Simulation summary

crystal, space group, functional, theoretical band gap with spin-orbit coupling [eV]
Gd₃Al₄CmO₁₂, Pm, r2SCAN meta-GGA, 3.25
CuPt₆Ti₅, Immm, r2SCAN meta-GGA, 0.00
Ga₅Co₂Hf, I4/mmm, r2SCAN meta-GGA, 0.00
WC-type ZrTe, -, HSE06 hybrid DFT, 0.00